DFT results

1. MnFeB (P63mc, #186): DFT (PBEsol) shear modulus 180 GPa, Young's modulus 452 GPa
2. Mg4Cd2Pb3 (Immm): r2SCAN meta-GGA shear modulus 19 GPa, Young's modulus 49 GPa
3. Fe6TeO12 (R-3, #148): r2SCAN meta-GGA shear modulus 60 GPa, Young's modulus 158 GPa
4. La3Ir3O11 (Pn-3): r2SCAN meta-GGA shear modulus 57 GPa, Young's modulus 153 GPa